RPA@r2SCAN predicts that PtAuPb2 (P-3m1) has an E_form of -0.1 eV per atom.